First-principles data

SiH₃SiH₂ on Si-precovered (8.2 Si/nm²) Ru/Si-terminated CsCl-type RuSi(110) (0.97 nm² surface supercell) was studied in rev-vdW-DF2 (remark: the surface itself rearranges; an adsorbed state may be short-lived), where its net adsorbate charge (Bader partitioning of the electron density) equals 0.14 e, its change in surface work function after adsorption equals -0.16 eV and its highest harmonic vibrational frequency of the adsorbate equals 2152 1/cm.

BCl₃ adsorbed on a bare IrO₂(110) slab (adsorbed as the whole molecule, 0.83 per square nanometre) was studied in r2SCAN+rVV10 (remark: the thin slab distorts; at best metastable, as a reacted form is lower in r2SCAN+rVV10), where its Bader net charge on the adsorbed molecule or its fragments equals 0.45 e and its Φ(with adsorbate) − Φ(without adsorbate) equals -0.13 eV.

Within rev-vdW-DF2, CH₃OH on I/Mo(321) at an I precoverage of 5.4 atoms/nm² (1.11 nm² surface supercell) is found to have a net adsorbate charge (Bader partitioning of the electron density) of -0.04 e, a change in surface work function after adsorption of -0.43 eV and a highest harmonic vibrational frequency of the adsorbate of 3242 1/cm.

RuF₅ on O/Ru(0001) at an O precoverage of 9.8 atoms/nm² (1.02 nm² surface supercell) was studied in rev-vdW-DF2, where its net adsorbate charge (Bader partitioning of the electron density) equals -0.48 e, its change in surface work function after adsorption equals 1.03 eV and its highest harmonic vibrational frequency of the adsorbate equals 660 1/cm.

Within r2SCAN+rVV10, methyl alcohol adsorbed on a bare (100)-oriented TaC substrate (adsorbed as the whole molecule, 0.78 per square nanometre) is found to have a Bader net charge on the adsorbed molecule or its fragments of 0.00 e and a Φ(with adsorbate) − Φ(without adsorbate) of -0.53 eV.

Within rev-vdW-DF2, WOCl3 adsorbed on Si-terminated tetragonal WSi2(112) precovered with 14.5 Si per nm² (1.24 nm² cell) (remark: the surface itself rearranges; the layer rearranges into a lower form than its reference; the search may have missed a lower arrangement of the layer) is found to have a net adsorbate charge (Bader partitioning of the electron density) of -1.50 e, a change in surface work function after adsorption of 0.22 eV and a highest harmonic vibrational frequency of the adsorbate of 620 1/cm.

Within r2SCAN+rVV10, NF₃ adsorbed on fluorinated rutile SnO₂(110) with 4.7 terminal and 4.7 bridging F per nm² (adsorbed as the whole molecule, 0.78 per square nanometre) is found to have a Bader net charge on the adsorbed molecule or its fragments of 0.01 e and a vacuum level shift upon adsorption of -0.16 eV.

H2 adsorbed on Si-terminated Mo3Si(110) precovered with 14.8 O per nm² (1.35 nm² cell) was studied in rev-vdW-DF2 (remark: the surface itself rearranges; the layer rearranges into a lower form than its reference), where its net adsorbate charge (Bader partitioning of the electron density) equals 0.00 e, its change in surface work function after adsorption equals -0.01 eV and its highest harmonic vibrational frequency of the adsorbate equals 4277 1/cm.

Within rev-vdW-DF2, [CH3][N]1[SiH2]2[N]([CH3])[C]12[CH3] adsorbed on Ni/Si-terminated NiSi(010) (axes b < a < c) (remark: a bond is so stretched that an adsorbate may be little more than its pieces; some starts fell apart, so it may be short-lived) is found to have a net adsorbate charge (Bader partitioning of the electron density) of -0.83 e, a change in work function due to adsorption of one adsorbate per 1.16 nm² of -0.91 eV and a highest harmonic vibrational frequency of the adsorbate of 3017 1/cm.

O₃ on bare beta-Si₃N₄(10-10) (adsorbed as the whole molecule, 0.76 per square nanometre) was studied in r2SCAN+rVV10 (remark: a bond of the surface opens), where its Bader net charge on the adsorbed molecule or its fragments equals -1.68 e and its vacuum level shift upon adsorption equals 0.10 eV.

Within rev-vdW-DF2, atomic I adsorbed on Si-terminated tetragonal MoSi2(112) precovered with 3.6 (Cp) per nm² (1.65 nm² surface supercell) (remark: the search may have missed a lower arrangement of the layer) is found to have a net adsorbate charge (Bader partitioning of the electron density) of -0.41 e, a change in surface work function after adsorption of 0.15 eV and a highest harmonic vibrational frequency of the adsorbate of 114 1/cm.

Co2(CO)6(tBu-C≡C-H) on bare Pd(111) (adsorbed as the whole molecule, 0.61 per square nanometre) was studied in r2SCAN+rVV10 (remark: partly dissociated, with a bond stretched by over 18%), where its Bader net charge on the adsorbed molecule or its fragments equals -0.36 e and its Φ(with adsorbate) − Φ(without adsorbate) equals -0.09 eV.

Within rev-vdW-DF2, SiH3Cl adsorbed on Si-terminated PtSi(011) (axes b < a < c) precovered with 3.8 CH2CHCH2 per nm² (1.58 nm² cell) is found to have a net adsorbate charge (Bader partitioning of the electron density) of -0.01 e, a change in surface work function after adsorption of -0.18 eV and a highest harmonic vibrational frequency of the adsorbate of 2194 1/cm.

AlI3 adsorbed on Al-terminated γ-TiAl(110) precovered with 8.8 CH3 per nm² (1.37 nm² surface supercell) was studied in rev-vdW-DF2 (remark: the surface itself rearranges; an adsorbed state may be short-lived; it may split as it lands; the layer has a lower arrangement that the search missed; the search may have missed a lower arrangement of the layer; may include a further rebuilding of the surface; the layer is metastable), where its net adsorbate charge (Bader partitioning of the electron density) equals -0.78 e, its change in surface work function after adsorption equals 0.39 eV and its highest harmonic vibrational frequency of the adsorbate equals 323 1/cm.

SiHMe3 adsorbed on GaN(0001), with OH on three in four of the top Ga atoms and H2O on the rest (adsorbed as the whole molecule, 0.95 per square nanometre) was studied in r2SCAN+rVV10 (remark: the slab has an unscreened polarization field; the surface is metastable, as it has a lower form), where its Bader net charge on the adsorbed molecule or its fragments equals 0.00 e and its vacuum level shift upon adsorption equals 0.19 eV.

Within rev-vdW-DF2, SiH₂Cl adsorbed on the Si-terminated NbSi₂(10-12) surface pre-covered by 16.9 Nb nm⁻² (1.53 nm² surface supercell) (remark: the surface itself rearranges; the layer rearranges into a lower form than its reference; an adsorbed state may be short-lived; the layer is metastable) is found to have a net adsorbate charge (Bader partitioning of the electron density) of -0.80 e, a change in surface work function after adsorption of 0.24 eV and a highest harmonic vibrational frequency of the adsorbate of 2098 1/cm.

Within rev-vdW-DF2, CHNC(CH₃)NCH on Al/Ru-terminated RuAl(110) (remark: some starts fell apart, so it may be short-lived) is found to have a net adsorbate charge (Bader partitioning of the electron density) of -1.40 e, a change in work function due to adsorption of one adsorbate per 1.01 nm² of -0.89 eV and a highest harmonic vibrational frequency of the adsorbate of 3033 1/cm.

RhF6 adsorbed on Si-terminated MnP-type RhSi(011) (axes b < a < c) precovered with 10.1 F per nm² (1.58 nm² cell) was studied in rev-vdW-DF2 (remark: the surface itself rearranges; it may split as it lands; the layer has a lower arrangement that the search missed; may include a further rebuilding of the surface), where its net adsorbate charge (Bader partitioning of the electron density) equals -2.40 e, its change in surface work function after adsorption equals 0.44 eV and its highest harmonic vibrational frequency of the adsorbate equals 631 1/cm.

an atomic I adsorbate on the Si termination of CoSi₂(111) after preadsorption of Co to an areal density of 5.4 atoms/nm² (1.12 nm² surface supercell) was studied in rev-vdW-DF2, where its net adsorbate charge (Bader partitioning of the electron density) equals -0.22 e, its change in surface work function after adsorption equals -0.05 eV and its highest harmonic vibrational frequency of the adsorbate equals 95 1/cm.

Within rev-vdW-DF2, CO₂ adsorbed on Rh(211) already carrying 9.4 CO adsorbates per square nanometre (1.07 nm² surface supercell) is found to have a net adsorbate charge (Bader partitioning of the electron density) of 0.00 e, a change in surface work function after adsorption of -0.03 eV and a highest harmonic vibrational frequency of the adsorbate of 2344 1/cm.

Within rev-vdW-DF2, Ir(cyclo[C(CHCH3)CHCHCHCH])(cod) adsorbed on Ir(211) (cod: 1,5-cyclooctadiene) (remark: an adsorbate's ring lies on the surface, and has nearly left its metal) is found to have a net adsorbate charge (Bader partitioning of the electron density) of -0.35 e.

BCl3 adsorbed on Pt(111), with a quarter layer of O in fcc hollows (2×2) (coverage 0.94 per nm², intact) was studied in r2SCAN+rVV10 (remark: partly dissociated, with a bond stretched by over 18%; a bond of the surface opens), where its Bader net charge on the adsorbed molecule or its fragments equals 0.55 e and its Φ(with adsorbate) − Φ(without adsorbate) equals 0.44 eV.

H2 adsorbed on Al-terminated θ-CuAl2(001) precovered with 7.5 I per nm² (1.46 nm² cell) was studied in rev-vdW-DF2 (remark: the surface itself rearranges; may include a further rebuilding of the surface), where its net adsorbate charge (Bader partitioning of the electron density) equals -0.01 e, its change in surface work function after adsorption equals 0.00 eV and its highest harmonic vibrational frequency of the adsorbate equals 4271 1/cm.

B2H6 adsorbed on aminated monoclinic HfO2(001), with 3.8 bridging NH2 and 3.8 bridging OH per nm² (coverage 0.95 per nm², intact) was studied in r2SCAN+rVV10 (remark: the surface is metastable, as it has a lower form), where its Bader net charge on the adsorbed molecule or its fragments equals -0.01 e and its vacuum level shift upon adsorption equals -0.03 eV.

Within r2SCAN+rVV10, W(NtBu)2(NMe2)2 adsorbed on fluorinated rutile TiO2(110), with 5.2 terminal F and 5.2 bridging F per nm² (coverage 0.65 per nm², intact) (remark: the gap nearly closes, so it's sensitive to the cell and method; the surface is metastable, as it has a lower form) is found to have a Bader net charge on the adsorbed molecule or its fragments of 1.48 e, a vacuum level shift upon adsorption of -2.55 eV and an absolute Hirshfeld spin moment of the adsorbate of 1.60 μ_B.

ZnEt2 adsorbed on fluorinated wurtzite ZnO(0001), with 5.6 bridging F per nm² (adsorbed as the whole molecule, 0.92 per square nanometre) was studied in r2SCAN+rVV10 (remark: the slab has an unscreened polarization field; a bond of the surface opens), where its Bader net charge on the adsorbed molecule or its fragments equals 0.25 e and its vacuum level shift upon adsorption equals -0.64 eV.

C2H6 adsorbed on bare TiN(111), ending in Ti (coverage 1.08 per nm², intact) was studied in r2SCAN+rVV10 (remark: the slab's magnetism is unchecked; the slab's magnetism is probably much exaggerated; at best metastable, as a reacted form is lower in r2SCAN+rVV10), where its Bader net charge on the adsorbed molecule or its fragments equals -0.13 e, its Φ(with adsorbate) − Φ(without adsorbate) equals -0.55 eV and its absolute Hirshfeld spin moment of the adsorbate equals 0.24 μ_B.

Within rev-vdW-DF2, I adatom added to Al/Sc-terminated Al₃Sc(111) precovered with I at 6.0 nm⁻² (1.16 nm² surface supercell) is found to have a net adsorbate charge (Bader partitioning of the electron density) of -0.64 e, a change in surface work function after adsorption of -0.20 eV and a highest harmonic vibrational frequency of the adsorbate of 102 1/cm.

GaMe3 adsorbed on chlorinated α-Al2O3(0001), with 5.1 terminal Cl and 5.1 bridging OH per nm² (adsorbed as the whole molecule, 0.73 per square nanometre) was studied in r2SCAN+rVV10, where its Bader net charge on the adsorbed molecule or its fragments equals 0.03 e and its vacuum level shift upon adsorption equals -0.35 eV.

H adatom added to Al/Co-terminated CoAl(110) precovered with H at 6.6 nm⁻² (0.91 nm² surface supercell) was studied in rev-vdW-DF2, where its net adsorbate charge (Bader partitioning of the electron density) equals -0.41 e, its change in surface work function after adsorption equals -0.04 eV and its highest harmonic vibrational frequency of the adsorbate equals 1127 1/cm.

Within rev-vdW-DF2, TiI₄ adsorbed on the Al-terminated Al₃Ti(110) surface pre-covered by 17.1 H nm⁻² (1.4 nm² surface supercell) (remark: the surface itself rearranges; the layer rearranges into a higher form than its reference, and a lower one may exist; an adsorbed state may be short-lived; it may split as it lands; the search may have missed a lower arrangement of the layer) is found to have a net adsorbate charge (Bader partitioning of the electron density) of -1.20 e, a change in surface work function after adsorption of 0.46 eV and a highest harmonic vibrational frequency of the adsorbate of 269 1/cm.

Within r2SCAN+rVV10, CoCp(CO)2 adsorbed on a free monolayer of WS2 (coverage 0.72 per nm², intact) is found to have a Bader net charge on the adsorbed molecule or its fragments of 0.00 e and a vacuum level shift upon adsorption of -0.40 eV.